Simulation summary

Y$_2$BiAs (R-3m, No. 166) | r2SCAN+rVV10 | plasma frequency 2.39 eV | rms Fermi velocity 6.90 ×10⁵ m/s | resistivity times mean free path 60.1 ×10⁻¹⁶ Ω m² | lowest plasma frequency 2.23 eV | highest plasma frequency 2.46 eV | resistivity times mean free path along best axis 57.2 ×10⁻¹⁶ Ω m²
Th2Zn17-type Y$_2$Co$_{17}$ | r2SCAN | plasma frequency 3.71 eV | rms Fermi velocity 2.69 ×10⁵ m/s | resistivity times mean free path 15.5 ×10⁻¹⁶ Ω m² | lowest plasma frequency 3.61 eV | highest plasma frequency 3.90 eV | resistivity times mean free path along best axis 14.3 ×10⁻¹⁶ Ω m²
Sc$_6$PtAs$_2$ (P-62m, No. 189) | r2SCAN | plasma frequency 2.16 eV | rms Fermi velocity 2.36 ×10⁵ m/s | resistivity times mean free path 26.4 ×10⁻¹⁶ Ω m² | lowest plasma frequency 1.42 eV | highest plasma frequency 3.16 eV | resistivity times mean free path along best axis 12.7 ×10⁻¹⁶ Ω m²
ZrTaIr2 (Amm2) | r2SCAN | plasma frequency 4.35 eV | rms Fermi velocity 4.74 ×10⁵ m/s | resistivity times mean free path 13.3 ×10⁻¹⁶ Ω m² | lowest plasma frequency 2.98 eV | highest plasma frequency 5.34 eV | resistivity times mean free path along best axis 9.22 ×10⁻¹⁶ Ω m²
Ba$_2$Sr$_3$InGa$_5$ (P-6m2, No. 187) | r2SCAN | plasma frequency 2.40 eV | rms Fermi velocity 2.93 ×10⁵ m/s | resistivity times mean free path 29.2 ×10⁻¹⁶ Ω m² | lowest plasma frequency 2.36 eV | highest plasma frequency 2.48 eV | resistivity times mean free path along best axis 26.9 ×10⁻¹⁶ Ω m²
MgHf6In (P4/mmm) | r2SCAN | plasma frequency 2.57 eV | rms Fermi velocity 2.41 ×10⁵ m/s | resistivity times mean free path 19.9 ×10⁻¹⁶ Ω m² | lowest plasma frequency 2.55 eV | highest plasma frequency 2.62 eV | resistivity times mean free path along best axis 19.8 ×10⁻¹⁶ Ω m²
CaEu$_3$V$_4$O$_{12}$ (Pm, No. 6) | r2SCAN+U | plasma frequency 0.56 eV | rms Fermi velocity 0.41 ×10⁵ m/s | resistivity times mean free path 82.0 ×10⁻¹⁶ Ω m² | lowest plasma frequency 0.12 eV | highest plasma frequency 0.77 eV | resistivity times mean free path along best axis 49.2 ×10⁻¹⁶ Ω m²
Hf$_3$NiC (Cmcm, No. 63) | r2SCAN | plasma frequency 2.83 eV | rms Fermi velocity 2.72 ×10⁵ m/s | resistivity times mean free path 18.6 ×10⁻¹⁶ Ω m² | lowest plasma frequency 1.89 eV | highest plasma frequency 3.68 eV | resistivity times mean free path along best axis 11.8 ×10⁻¹⁶ Ω m²